Compound; Case; Functional; Remark; Binding energy of the Ru 3d5/2 photoemission line (zero at the Fermi level, calibrated using one measured line) [eV]; ΔBE(Ru 3d5/2) vs. the substrate peak [eV]
bare Ru(0001) slab; "surface Ru atom (bonded to 9 Ru, and to C and W of the adsorbate; level with the adsorbate-free surface's top heavy atom) beside intact adsorbed W(CO)6, areal coverage of 0.99 per square nanometer"; PBEsol ΔSCF on r²SCAN+rVV10 geometries; "its lab check passed, but had no case like this; at best metastable, as a reacted form is lower"; 279.68; -0.31